Task: estimate the LDA result for InGa2NAs2 (#44) (remark: doubtful: it includes the strain energy of another functional's geometry).
Answer: formation energy -0.15 eV/atom

Task: estimate the LDA result for Cs3HF2 (#164).
Answer: formation energy -2.00 eV/atom

Task: estimate the HSE06 result for IrCd2 (Fm-3m) (remark: doubtful: it includes the strain energy of another functional's geometry).
Answer: formation energy 0.29 eV/atom

Q: What does BEEF-vdW give for NaNbOCl4 (#5)?
A: The formation energy is -1.84 eV/atom.

Q: What does PET-OMAD-S+D3(BJ) (machine-learned potential) give for Al3P2As (#119)?
A: The formation energy is -0.46 eV/atom.

Task: estimate the LAK result for W3TiC4 (#25) (remark: doubtful: it includes the strain energy of another functional's geometry).
Answer: formation energy -0.12 eV/atom

Q: What does PBEsol give for silver aluminum telluride (AgAlTe2) (#31)?
A: The formation energy is -0.22 eV/atom.

Q: What does r2SCAN give for AgAuInBS4 (#82)?
A: The formation energy is -0.38 eV/atom.

Task: estimate the MACE-MPA-0+D3(BJ) (machine-learned potential) result for bismuth tantalate (BiTaO4) (#36).
Answer: formation energy -2.45 eV/atom

Task: estimate the MACE-MPA-0 (machine-learned potential) result for BaMgAu2Si2 (P-3m1).
Answer: formation energy -0.50 eV/atom

Task: estimate the r2SCAN result for YP2 (#191).
Answer: formation energy -0.81 eV/atom

Task: estimate the AM05 result for Ru2NiAl3 (#123).
Answer: formation energy -0.66 eV/atom

Task: estimate the PET-OMAD-S (machine-learned potential) result for Tl2Te5 (I4/m).
Answer: formation energy -0.03 eV/atom

Q: What does MACE-MPA-0 (machine-learned potential) give for HfV4W (F-43m)?
A: The formation energy is -0.05 eV/atom.

Q: What does HSE06 give for Ti3Mg2 (#166) (remark: doubtful: it includes the strain energy of another functional's geometry)?
A: The formation energy is 0.22 eV/atom.

Q: What does PBEsol give for Mg4AuGa (#97)?
A: The formation energy is -0.29 eV/atom.

Task: estimate the PBEsol result for Li2CaThTe4 (#10).
Answer: formation energy -1.22 eV/atom

Task: estimate the r2SCAN result for Na2ZnSiTe4 (#82).
Answer: formation energy -0.62 eV/atom

Task: estimate the WC result for CaScLiS3 (#12) (remark: doubtful: it includes the strain energy of another functional's geometry).
Answer: formation energy -2.04 eV/atom

Q: What does r2SCAN give for InGa2P2As (#44)?
A: The formation energy is -0.44 eV/atom.

Q: What does vdW-DF3-opt2 give for Zr6PtAl2 (P-62m)?
A: The formation energy is -0.50 eV/atom.

Q: What does MS-PBEl give for Ba2Au4AlGaGe2 (#21) (remark: doubtful: it includes the strain energy of another functional's geometry)?
A: The formation energy is -0.61 eV/atom.

Task: estimate the r2SCAN-L result for Mg2AuCu (#225).
Answer: formation energy -0.33 eV/atom

Q: What does rSCAN give for Cs2K2ZnBiP (#160) (remark: doubtful: it includes the strain energy of another functional's geometry)?
A: The formation energy is -0.44 eV/atom.